Calculations on lithium cesium molybdate (I-4, No. 82) with LDA yield an atomic volume of 18.8 A^3/atom. With PBE, we obtain for HgB2TiO6 (R-3) (+0.75% biaxial strain in the (0001) plane) an energy difference ΔE with respect to the unstrained lattice of 1.022 meV per atom and a mean in-plane stress σ_∥ (positive = tensile) of 2.013 GPa. With PBEsol, we obtain for Al2YScN4 (Pm, No. 6) a harmonic mean of the directional hole effective masses of 1.753 m_e. Calculations on NiFeO2 (P4/mmm, No. 123) (-2.25% biaxial strain in the (001) plane) with MACE-MPA-0 (machine-learned potential) yield an energy difference ΔE with respect to the unstrained lattice of 9.462 meV per atom and a mean in-plane stress σ_∥ (positive = tensile) of -7.069 GPa. Calculations on NbScSiGe (Pmc2_1, No. 26) (on the lattice of ScVSiGe) with PBEsol yield a mean NN distance of 2.515 Å and a ⟨d⟩ from the Nb site to its 7 NNs of 2.671 Å. With SevenNet-l3i5+D3(BJ) (machine-learned potential), we obtain for Ga2InSb3 (P6_3mc, No. 186) an E_f of -0.05 eV atom⁻¹. With r2SCAN, we obtain for Fe3OsB8 (Amm2, No. 38) an atomic volume of 8.0 A^3/atom. Calculations on mohite (dicopper tin trisulfide) with HSE06 (remark: doubtful: the step to a band edge, which was taken from another method's bands, may not hold here) yield a calculated lowest direct bandgap of 0.571 eV. With PBEsol, we obtain for ordered Zr0.5Ti0.5O2 (I-4m2, No. 119) (+0.5% uniaxial strain along [110]) an average lateral strain of -0.209 %. Calculations on SnCu4As4 (P-43m, No. 215) with r2SCAN+D3(BJ) yield an atomic volume of 20.1 A^3/atom. With PET-OMat-S (machine-learned potential), we obtain for Co2TaZr2Si3 (Cmc2_1, No. 36) (-0.8% biaxial strain in the (001) plane) an energy difference ΔE with respect to the unstrained lattice of 2.192 meV per atom and a mean in-plane stress σ_∥ (positive = tensile) of -2.880 GPa. Calculations on spinel tin(IV) nitride (Fd-3m, No. 227) with MACE-MPA-0 (machine-learned potential) yield an atomic volume of 13.3 A^3/atom.